- reaction Ir(Me-amd)(CO)2* → Ir(Me-amd)(CO)* + CO* on Si-terminated IrSi(011) (axes b < a < c), Me-amd: N,N'-dimethylacetamidinate: harmonic transition-state theory on rev-vdW-DF2 (remark: this method missed its lab check on barriers) log10 k_fwd (s⁻¹) at 200 °C 6.8, log10 k_fwd (s⁻¹) at 300 °C 8.0, log10 k_fwd (s⁻¹) at 400 °C 8.8, log10 of the reverse rate constant in s⁻¹ at 300 °C, per site at unit coverages 4.3, base-10 logarithm of the reactive sticking coefficient at 300 °C 0.0
- reaction MoO(OH)* + H* → MoO* + H2O* on Si-terminated Mo3Si(110): harmonic transition-state theory on r2SCAN+rVV10//rev-vdW-DF2 (remark: the same calculation in rev-vdW-DF2 missed its lab check on barriers; the saddle is only one stage's, and another may be higher; DFT didn't follow the whole path) log10 of the forward rate constant in s⁻¹ at 200 °C, per site at unit coverages 1.5, log10 of the forward rate constant in s⁻¹ at 300 °C, per site at unit coverages 3.6, log10 of the forward rate constant in s⁻¹ at 400 °C, per site at unit coverages 5.1, log10 of the reverse rate constant in s⁻¹ at 300 °C, per site at unit coverages 10.3
- SiN(C(CH3)(NCH3))(CH3)* + H* formation from SiHN(C(CH3)(NCH3))(CH3)* on (110)-oriented, Ru/Si-terminated RuSi in its CsCl-type phase: harmonic transition-state theory on r2SCAN+rVV10//rev-vdW-DF2 (remark: the same calculation in rev-vdW-DF2 missed its lab check on barriers) log10 k_fwd (s⁻¹) at 200 °C -1.3, log10 k_fwd (s⁻¹) at 300 °C 1.0, log10 k_fwd (s⁻¹) at 400 °C 2.5, log10 of the reverse rate constant in s⁻¹ at 300 °C, per site at unit coverages 3.3
- loss of one H atom from adsorbed CH3C(CH3)C(CH3)CH3 to the Ru(10-11) surface, leaving CH3C(CH2)C(CH3)CH3* and H*: harmonic transition-state theory on rev-vdW-DF2 (remark: this method missed its lab check on barriers) log10 k_fwd (s⁻¹) at 200 °C 10.9, log10 k_fwd (s⁻¹) at 300 °C 11.1, log10 k_fwd (s⁻¹) at 400 °C 11.2, log10 of the reverse rate constant in s⁻¹ at 300 °C, per site at unit coverages 4.7, base-10 logarithm of the reactive sticking coefficient at 300 °C 0.0
- the reaction Co(cyclo[C(CHCH3)CHCHCHCH])* → Co* + cyclo[C(CHCH3)CHCHCHCH]* on Co(0001): harmonic transition-state theory on rev-vdW-DF2 (remark: this method missed its lab check on barriers) log10 k_fwd (s⁻¹) at 200 °C 10.2, log10 k_fwd (s⁻¹) at 300 °C 10.6, log10 k_fwd (s⁻¹) at 400 °C 10.9, log10 of the reverse rate constant in s⁻¹ at 300 °C, per site at unit coverages 9.8
- reaction Ti(Cp)* → Ti(cyclo[CCHCHCHCH])* + H* on Al-terminated Al3Ti(110): harmonic transition-state theory on optB88-vdW//rev-vdW-DF2 (remark: the same calculation in rev-vdW-DF2 missed its lab check on barriers) log10 k_fwd (s⁻¹) at 200 °C -4.7, log10 k_fwd (s⁻¹) at 300 °C -1.8, log10 k_fwd (s⁻¹) at 400 °C 0.3, log10 of the reverse rate constant in s⁻¹ at 300 °C, per site at unit coverages 3.5
- reaction Mo((CH3)3CN)2(N(CH3)2)2* + H* → Mo((CH3)3CN)2(N(CH3)2)* + HN(CH3)2* on Mo(111): harmonic transition-state theory on rev-vdW-DF2 (remark: this method missed its lab check on barriers; only an estimate, as no saddle converged) log10 of the forward rate constant in s⁻¹ at 200 °C, per site at unit coverages 13.0, log10 of the forward rate constant in s⁻¹ at 300 °C, per site at unit coverages 13.1, log10 of the forward rate constant in s⁻¹ at 400 °C, per site at unit coverages 13.1, log10 of the reverse rate constant in s⁻¹ at 300 °C, per site at unit coverages 2.3
- dissociation of adsorbed Ru(CH3)Cl(CO)3 into adsorbed RuCl(CO)3 and CH3 on the Al-terminated RuAl(100) surface: harmonic transition-state theory on rev-vdW-DF2 (remark: this method missed its lab check on barriers; no saddle, as the path falls straight to the products) log10 k_fwd (s⁻¹) at 200 °C 10.2, log10 k_fwd (s⁻¹) at 300 °C 10.7, log10 k_fwd (s⁻¹) at 400 °C 11.1, log10 of the reverse rate constant in s⁻¹ at 300 °C, per site at unit coverages 1.9
- reaction Rh(cyclo[CCH2CH2CHCHCH2CH2CH])(EtCp)* → Rh(EtCp)* + cyclo[CCH2CH2CHCHCH2CH2CH]* on Rh(211): harmonic transition-state theory on rev-vdW-DF2 (remark: this method missed its lab check on barriers; the saddle is mainly another motion than the bond's breaking) log10 k_fwd (s⁻¹) at 200 °C 9.3, log10 k_fwd (s⁻¹) at 300 °C 9.9, log10 k_fwd (s⁻¹) at 400 °C 10.3, log10 of the reverse rate constant in s⁻¹ at 300 °C, per site at unit coverages -2.4
- loss of one H atom from adsorbed CH3CH2CHC to the Ni(111) surface, leaving CH3CHCHC* and H*: harmonic transition-state theory on rev-vdW-DF2 (remark: this method missed its lab check on barriers) log10 k_fwd (s⁻¹) at 200 °C 5.7, log10 k_fwd (s⁻¹) at 300 °C 7.0, log10 k_fwd (s⁻¹) at 400 °C 7.9, log10 of the reverse rate constant in s⁻¹ at 300 °C, per site at unit coverages 7.1
- the reaction CH3C(C)CH3* + O* → CH3C(C)CH2* + OH* on W(110): harmonic transition-state theory on optB88-vdW//rev-vdW-DF2 (remark: the same calculation in rev-vdW-DF2 missed its lab check on barriers) log10 of the forward rate constant in s⁻¹ at 200 °C, per site at unit coverages 0.2, log10 of the forward rate constant in s⁻¹ at 300 °C, per site at unit coverages 2.5, log10 of the forward rate constant in s⁻¹ at 400 °C, per site at unit coverages 4.1, log10 of the reverse rate constant in s⁻¹ at 300 °C, per site at unit coverages 9.1
- the reaction AlH(CH3)2* → Al(CH3)2* + H* on Al-terminated θ-CuAl2(001) precovered with 2.2 acac per nm², 1.83 nm² cell, acac: acetylacetonate: harmonic transition-state theory on optB88-vdW//rev-vdW-DF2 (remark: the same calculation in rev-vdW-DF2 missed its lab check on clean surfaces' barriers; the surface itself rearranges; the layer rearranges into a lower form than its reference; the layer has a lower arrangement that the search missed; counts from the reactant's rearranged layer) log10 k_fwd (s⁻¹) at 200 °C 8.3, log10 k_fwd (s⁻¹) at 300 °C 9.3, log10 k_fwd (s⁻¹) at 400 °C 9.9